Calculated properties

We ran DFT-r2SCAN on Zr₇B₂N₆ [P3̄m1] and found that its width of the spectral range with hyperbolic behavior is 0.00 eV, its C*ab is 26, its L* value is 84, its colour coordinate a* is 5, its color coordinate b* is 26 and its minimum plasma energy over polarizations is 4.91 eV.

When CaGeSi₄ [P3̄m1] is calculated with DFT-r2SCAN, the width of the spectral range with hyperbolic behavior is 0.00 eV, the C*ab is 2, the L* value is 73, the colour coordinate a* is -1, the color coordinate b* is -2 and the solar-weighted absorptance of a planar surface is 60 %.

We ran r2SCAN+rVV10 on PtAuTe4 [P-3m1] and found that its width of the spectral range with hyperbolic behavior is 0.00 eV, its C*ab is 8, its L* value is 91, its colour coordinate a* is -1, its color coordinate b* is 8 and its minimum plasma energy over polarizations is 3.47 eV.

We ran DFT-r2SCAN on Zn₄Cu₃Pd [I4/mmm] and found that its width of the spectral range with hyperbolic behavior is 0.00 eV, its C*ab is 36, its L* value is 91, its colour coordinate a* is -1, its color coordinate b* is 36 and its minimum plasma energy over polarizations is 6.56 eV.

When IrRh₂ [Cmcm] is calculated with DFT-r2SCAN, the width of the spectral range with hyperbolic behavior is 0.00 eV, the C*ab is 2, the L* value is 91, the colour coordinate a* is 0.00, the color coordinate b* is 2 and the minimum plasma energy over polarizations is 6.00 eV.

We ran DFT-r2SCAN on tungsten digermanide [I4/mmm] and found that its width of the spectral range with hyperbolic behavior is 0.00 eV, its C*ab is 2, its L* value is 80, its colour coordinate a* is 1, its color coordinate b* is -2 and its minimum plasma energy over polarizations is 2.68 eV.

When ZnAu₂K₂ [I4/mmm] is calculated with DFT-r2SCAN, the width of the spectral range with hyperbolic behavior is 1.57 eV, the C*ab is 3, the L* value is 65, the colour coordinate a* is 0.00, the color coordinate b* is -3 and the minimum plasma energy over polarizations is 3.26 eV.

We ran DFT-r2SCAN on InCa₃O₂ [P6₃/mmc] and found that its width of the spectral range with hyperbolic behavior is 0.62 eV, its C*ab is 22, its L* value is 75, its colour coordinate a* is -5, its color coordinate b* is 21 and its minimum plasma energy over polarizations is 0.15 eV.

When Pb3BiTe2 [I4/mmm] is calculated with r2SCAN+rVV10, the width of the spectral range with hyperbolic behavior is 0.00 eV, the C*ab is 6, the L* value is 85, the colour coordinate a* is 0.00, the color coordinate b* is -6 and the minimum plasma energy over polarizations is 3.01 eV.

We ran DFT-r2SCAN on InIrSr₄ [C2/c] and found that its width of the spectral range with hyperbolic behavior is 0.00 eV, its C*ab is 7, its L* value is 77, its colour coordinate a* is 3, its color coordinate b* is 7 and its minimum plasma energy over polarizations is 1.70 eV.

We ran DFT-r2SCAN on Ir₆RuV [P4₃32] and found that its width of the spectral range with hyperbolic behavior is 0.00 eV, its C*ab is 1, its L* value is 88, its colour coordinate a* is 1, its color coordinate b* is -1 and its minimum plasma energy over polarizations is 4.27 eV.

When VNiOSeBr [Pmmn] is calculated with DFT-r2SCAN, the width of the spectral range with hyperbolic behavior is 0.17 eV, the C*ab is 9, the L* value is 51, the colour coordinate a* is 3, the color coordinate b* is -8 and the minimum plasma energy over polarizations is 0.07 eV.

When CuNaSi [Pnma] is calculated with DFT-r2SCAN, the width of the spectral range with hyperbolic behavior is 0.00 eV, the C*ab is 3, the L* value is 79, the colour coordinate a* is 1, the color coordinate b* is -3 and the minimum plasma energy over polarizations is 3.13 eV.

We ran DFT-r2SCAN on PtMnAs [F4̄3m] and found that its width of the spectral range with hyperbolic behavior is 0.00 eV, its C*ab is 5, its L* value is 69, its colour coordinate a* is -3, its color coordinate b* is -5 and its minimum plasma energy over polarizations is 4.65 eV.

We ran DFT-r2SCAN on Zn₅Cu₅Li₂ [P3m1] and found that its width of the spectral range with hyperbolic behavior is 0.00 eV, its C*ab is 26, its L* value is 91, its colour coordinate a* is 0.00, its color coordinate b* is 26 and its minimum plasma energy over polarizations is 7.38 eV.

We ran DFT-r2SCAN on TiTaN2 [P63/mmc] and found that its width of the spectral range with hyperbolic behavior is 0.00 eV, its C*ab is 9, its L* value is 79, its colour coordinate a* is -5, its color coordinate b* is 7 and its minimum plasma energy over polarizations is 3.91 eV.

We ran DFT-r2SCAN on Pb₂Cu [P4₂/mnm] and found that its width of the spectral range with hyperbolic behavior is 0.00 eV, its C*ab is 3, its L* value is 90, its colour coordinate a* is -2, its color coordinate b* is 3 and its minimum plasma energy over polarizations is 6.58 eV.

When TaTl₃S₂ [P6̄m2] is calculated with r2SCAN+rVV10, the width of the spectral range with hyperbolic behavior is 0.00 eV, the C*ab is 16, the L* value is 80, the colour coordinate a* is 3, the color coordinate b* is 15 and the minimum plasma energy over polarizations is 2.25 eV.

When RuZr₉ [P4/m] is calculated with DFT-r2SCAN, the width of the spectral range with hyperbolic behavior is 0.00 eV, the C*ab is 2, the L* value is 78, the colour coordinate a* is 2, the color coordinate b* is -1 and the minimum plasma energy over polarizations is 3.13 eV.

We ran DFT-r2SCAN on Re₂MoTi [P4/mmm] and found that its width of the spectral range with hyperbolic behavior is 0.00 eV, its C*ab is 3, its L* value is 80, its colour coordinate a* is 3, its color coordinate b* is 2 and its minimum plasma energy over polarizations is 5.35 eV.

We ran DFT-r2SCAN on In₄Zn₁₂MgNa₁₂Ge₁₆ [I4̄3m] and found that its width of the spectral range with hyperbolic behavior is 0.00 eV, its C*ab is 5, its L* value is 78, its colour coordinate a* is 5, its color coordinate b* is 1 and its minimum plasma energy over polarizations is 1.89 eV.

When Y2SnSe2 [P4/nmm] is calculated with DFT-r2SCAN, the width of the spectral range with hyperbolic behavior is 0.28 eV, the C*ab is 9, the L* value is 65, the colour coordinate a* is -3, the color coordinate b* is 8 and the minimum plasma energy over polarizations is 0.72 eV.

We ran DFT-r2SCAN on Al₂Pd₂Sr [P4/nmm] and found that its width of the spectral range with hyperbolic behavior is 0.00 eV, its C*ab is 11, its L* value is 88, its colour coordinate a* is -5, its color coordinate b* is 9 and its minimum plasma energy over polarizations is 3.66 eV.

When GaAl5 [P63/mmc] is calculated with DFT-r2SCAN, the width of the spectral range with hyperbolic behavior is 0.00 eV, the C*ab is 1, the L* value is 97, the colour coordinate a* is 0.00, the color coordinate b* is 1 and the minimum plasma energy over polarizations is 9.92 eV.